Calculated properties

compound  symmetry  case  functional  oxygen–boron bond distance in the defect center [Å]
4H-SiC  P63mc  B on Si's site next to interstitial O, 4H polytype, charge 0, C1 but nearly Cs symmetry  RPBE at r2SCAN's lattice  1.391